DFT results

Task: estimate the GFN1-xTB (tight binding) result for a substitutional Co impurity at the Nb site in NbS (P-3m1) (1 out of 18).
Answer: mean density of states in a window of roughly ±0.4 eV centred on E_F 1.527 states/eV per atom

Q: What does DFT-PBEsol give for Zn substituting for Si (site 4 of 4) in NbW3Si8 (P4/mmm) (1 in 32)?
A: The mean density of states in a window of roughly ±0.4 eV centred on E_F is 0.224 states/eV per atom.

Q: What does DFT (r2SCAN) give for P substituting for C (site 3 of 8) in TaNbC2 (R3m) (12.5% P)?
A: The unit cell dimension a is 3.182 Å, the c-axis length is 64.58 Å, the mean dopant–neighbour distance over the 6 closest atoms is 2.624 Å and the volume change per atom is 5.518 %.

Q: What does SG4 give for Hf3N7Nb2Zr2 (R3m)?
A: The mean density of states in a window of roughly ±0.4 eV centred on E_F is 0.345 states/eV per atom.